DFT results

crystal & symmetry & system & functional & remark & result \\
\hline
Al2Sc & Fd-3m & 0.2 at.% excess Sc & r²SCAN + transition-state theory with r²SCAN vibrations & this method missed its lab check on diffusion in compounds; a lower path may exist & Arrhenius activation energy at 300 °C of the net-transport (not tracer) diffusivity of Sc 1.73 eV; log10 of the net-transport (not tracer) diffusivity of Sc in cm²/s at 100 °C -28.0; log10 of the net-transport (not tracer) diffusivity of Sc in cm²/s at 300 °C -19.8; log10 of the net-transport (not tracer) diffusivity of Sc in cm²/s at 400 °C -17.5; prefactor of the net-transport (not tracer) diffusivity of Sc 3e-05 cm²/s; activation volume of the net-transport (not tracer) diffusivity of Sc 0.58 atomic volumes \\
AlSc & Pm$\bar{3}$m & Al-rich by 0.2 at.% & r²SCAN + transition-state theory with r²SCAN vibrations & this method missed its lab check on diffusion in compounds; a lower path may exist & Arrhenius activation energy at 300 °C of the net-transport (not tracer) diffusivity of Sc 1.71 eV; log10 of the net-transport (not tracer) diffusivity of Sc in cm²/s at 100 °C -26.5; log10 of the net-transport (not tracer) diffusivity of Sc in cm²/s at 300 °C -18.6; log10 of the net-transport (not tracer) diffusivity of Sc in cm²/s at 400 °C -16.3; prefactor of the net-transport (not tracer) diffusivity of Sc 0.0003 cm²/s; activation volume of the net-transport (not tracer) diffusivity of Sc 1.10 atomic volumes \\
ScSi & Cmcm & 0.2 at.% excess Sc & r²SCAN + transition-state theory with r²SCAN vibrations & this method missed its lab check on diffusion in compounds; a lower path may exist & Arrhenius activation energy at 300 °C of the net-transport (not tracer) diffusivity of Sc (along a) 3.31 eV; log10 of the net-transport (not tracer) diffusivity of Sc in cm²/s at 100 °C (along a) -47.4; log10 of the net-transport (not tracer) diffusivity of Sc in cm²/s at 300 °C (along a) -31.8; log10 of the net-transport (not tracer) diffusivity of Sc in cm²/s at 400 °C (along a) -27.5; prefactor of the net-transport (not tracer) diffusivity of Sc (along a) 0.002 cm²/s; activation volume of the net-transport (not tracer) diffusivity of Sc (along a) 0.90 atomic volumes \\